Computed values

With RPBE//rev-vdW-DF2, we obtain for the reaction RuH(PF2)(PF3)* → RuH(PF2)* + PF3* on Ru(0001) (remark: this method puts whole depositions too far uphill) a ΔE_rxn (species adsorbed separately) of -0.08 eV.